Computed values

At the r²SCAN+U level, SrMnGeO5 in No. 64 shows an E_form of -2.33 eV per atom.
According to DFT-r2SCAN, calcium iron arsenide in No. 139 has an incompressibility of 62 GPa.
According to r²SCAN+rVV10, MgGe2Bi2 in No. 143 has a magnetic moment per atom of 0.00 μB/atom.
According to r²SCAN+DMFT at 600 K with J = 1.05 eV and a fixed double counting, paramagnetic, K3Fe2Co4As6 in No. 12 (j: 1.05, double counting: fixed, kelvin: 600) has a paramagnetic DMFT band gap of 0.0 eV, a maximum persistent local moment μ_loc (one Cartesian component, paramagnetic DMFT) of 1.17 Bohr magnetons and a largest single-axis instantaneous local moment from dynamical mean-field theory of 2.24 Bohr magnetons.
At the DFT-PBEsol level, the (331) surface of Heusler Pd2TiSn in Fm-3m shows a workfunction of 4.56 eV.
According to r²SCAN+rVV10, BiSnF5 in No. 12 has a V/N of 16.2 Å³/atom.
According to r²SCAN+U, Hf2VO6 in No. 136 has an E_form of -3.35 eV per atom.
At the DFT-r2SCAN level, HfTiC2 in No. 166 shows a theoretical density of 9.17 g/cc, a ΔE vs. competing phases of 47 meV per atom, a crystal binding energy relative to isolated atoms of 7.55 eV per atom and an electronic density of states at the Fermi level N(EF) of 0.12 per eV per atom.
According to r²SCAN+rVV10, Si4ON5H in No. 8 has a magnetic moment per atom of 0.00 μB/atom.
At the DFT-r2SCAN level, the (041) face of Al2SiO5 in No. 55 shows a specific surface energy of 1.31 J/m^2.
According to r²SCAN+rVV10, molybdenum oxide dibromide in No. 71 has a magnetic moment per atom of 0.00 μB/atom.
At the the learned potential PET-MAD, at its own relaxed structure and not DFT's level, Zn8W3O14 in No. 1 shows a volume after relaxation with a machine learning potential of 11.78 Å³/atom, a MLIP formation energy (MLIP-relaxed structures) of -1.752 eV per atom and an energy relative to competing phases from a machine-learning potential at its own optimized geometries of 78 meV per atom.